revPBE predicts that Ag2CuSn (space group Pmm2, #25) has a density of states within about 0.2 eV of the Fermi level of 0.276 states/eV per atom.

DFT-PBE predicts that B2 CoFe (remark: doubtful) has a density of states within about 0.2 eV of the Fermi level of 0.724 states/eV per atom and a mean Fermi velocity of 3.819 10⁵ m/s.